Computed values

r²SCAN gives La6As2SbBi3 in C2/m a shortest bond length from La to its first coordination sphere of 3.128 Å and a longest La bond length in the first coordination shell of 3.335 Å.

r²SCAN predicts that K2Li4LaAcAs4 in C2/m has a shortest bond length from La to its first coordination sphere of 3.170 Å and a longest La bond length in the first coordination shell of 3.404 Å.

HSE gives Ba2LaBiO6 in C2/m a shortest bond length from La to its first coordination sphere of 2.362 Å and a longest La bond length in the first coordination shell of 2.377 Å.